[r2SCAN meta-GGA] BiMg2ScO6 (R3), absolute temperature 300 K: κ_L = 9.4 W/(m·K), isotopically pure lattice thermal conductivity = 9.5 W/(m·K), lattice contribution to the thermal conductivity with 100 nm grains = 4.9 W/(m·K), lattice heat diffusivity = 3.4 mm²/s, volumetric heat capacity at constant volume = 2.75 MJ/(m³ K), C_v-weighted anharmonic phonon linewidth as % of frequency = 1.3
[r2SCAN+U] Ba2CoInO5 (P2_1), absolute temperature 300 K: κ_L along a = 4.3 W/(m·K), κ_L,b = 2.0 W/(m·K), c-axis lattice thermal conductivity = 1.7 W/(m·K)